Formula, Space group, Case, Theory, Result
NiAs-type palladium antimonide, -, -, PBEsol, bulk modulus 123 GPa
Ni₂Sb₃, "P6₃/mmc, no. 194", -, r2SCAN, bulk modulus 78 GPa
zinc metatitanate (ZnTiO₃), "R3c, no. 161", temperature: 300, "Boltzmann equation in PET-MAD, on a structure that the potential relaxed and DFT didn't", share of the lattice thermal conductivity that is tunnelling between modes at 300 K by the Boltzmann equation in a learned potential 11.30 %; share of the heat-carrying phonons' scattering that is by four-phonon collisions at 300 K by the Boltzmann equation in a learned potential 9.9 %; free path beyond which half of the heat is carried at 300 K by the Boltzmann equation in a learned potential 27.7 nm; lattice thermal conductivity along a at 300 K by the Boltzmann equation in a learned potential 5.18 W/(m K); lattice thermal conductivity along b at 300 K by the Boltzmann equation in a learned potential 5.18 W/(m K); lattice thermal conductivity along c at 300 K by the Boltzmann equation in a learned potential 5.58 W/(m K)
Sr₂Al₂SiO₇, "P2₁, no. 4", -, r2SCAN, volume 13.5 Å³ per atom
MgAg₂, "Cmcm, no. 63", -, r2SCAN, volume 17.6 Å³ per atom
PuFeAl, C2/m, -, r2SCAN, volume 18.4 Å³ per atom
Ca₃Sn₅, "Cmcm, no. 63", -, anisotropic Eliashberg theory in r2SCAN, superconducting temperature by anisotropic Eliashberg theory in r2SCAN 0.9 K
BaZrN₂, "P4/nmm, no. 129", -, "HSE06, with r2SCAN's spin-orbit correction", theoretical band gap in the photodiode 2.02 eV